Computed values

| compound | system | method | remark | result |
|---|---|---|---|---|
| an O vacancy with added F near the interface of amorphous SiO2 on amorphous InGaZnO4 (model 2) | 6.4 Å into the amorphous InGaZnO4 from interface 2 | HSE06 hybrid DFT | one site in one model; includes a wider rearrangement of the stack; a lower structure may be missing; not checked against measurements | passivation reaction energy (negative if exothermic) exchanging atoms with F2 molecules (Fermi level at mid-gap of amorphous InGaZnO4) -2.34 eV; passivation reaction energy (negative if exothermic) from HF, releasing 1/2 H2 (Fermi level at mid-gap of amorphous InGaZnO4) 0.56 eV |
| N dangling bond (backed by two Si) with added F near the interface of nitrided SiO2 on Si(001) | z = 2.0 Å into amorphous SiO$_{2}$, with z = 0 at interface 2 | HSE06 hybrid DFT | one site in one model; the site was built around H, so may be tight; a lower structure may be missing; not checked against measurements | passivation reaction energy (negative if exothermic) exchanging atoms with F2 molecules (Fermi level at mid-gap of Si) -1.08 eV; passivation reaction energy (negative if exothermic) from HF, releasing 1/2 H2 (Fermi level at mid-gap of Si) 1.83 eV |
| an O vacancy with added 2 F near the interface of amorphous HfO2 on amorphous InGa3Zn2O8 | 0.1 Å into the amorphous HfO2 from interface 2 | HSE06 hybrid DFT | one site in one model; the defect moves or rebonds away from this site; a lower structure may be missing; not checked against measurements | passivation reaction energy (negative if exothermic) exchanging atoms with F2 molecules (Fermi level at mid-gap of amorphous InGa3Zn2O8) -4.01 eV; passivation reaction energy (negative if exothermic) from 2 HF, releasing H2 (Fermi level at mid-gap of amorphous InGa3Zn2O8) 1.80 eV |
| complex of one oxygen vacancy and 2 fluorine atoms near the a-Al$_{2}$O$_{3}$/a-InGaZnO$_{4}$ interface | z = 5.1 Å into amorphous Al$_{2}$O$_{3}$, with z = 0 at interface 1 | HISS | one site in one model; a nearby site is lower; a lower state of another sort isn't counted; a lower structure may be missing; not checked against measurements | passivation reaction energy (negative if exothermic) exchanging atoms with F2 molecules (Fermi level at mid-gap of amorphous InGaZnO4) -6.33 eV; passivation reaction energy (negative if exothermic) from 2 HF, releasing H2 (Fermi level at mid-gap of amorphous InGaZnO4) -0.25 eV |
| V_O with added F near the a-HfO$_{2}$/a-InGaZn$_{4}$O$_{7}$ interface | z = 1.8 Å into amorphous HfO$_{2}$, with z = 0 at interface 1 | r2SCAN meta-GGA | one site in one model; the defect moves or rebonds away from this site; a lower structure may be missing; not checked against measurements | passivation reaction energy (negative if exothermic) exchanging atoms with F2 molecules (Fermi level at mid-gap of amorphous InGaZn4O7) -2.57 eV; passivation reaction energy (negative if exothermic) from HF, releasing 1/2 H2 (Fermi level at mid-gap of amorphous InGaZn4O7) 0.25 eV |